First-principles data

[r2SCAN+rVV10] monoclinic SnHfSe4 in C2/m, monoclinic: states at the Fermi level per eV per atom of its element (Hf 5d) = 0.054, states at the Fermi level per eV per atom of its element (Sn 5s) = 0.060, states at the Fermi level per eV per atom of its element (Sn 5p) = 0.007, states at the Fermi level per eV per atom of its element (Se 4p) = 0.15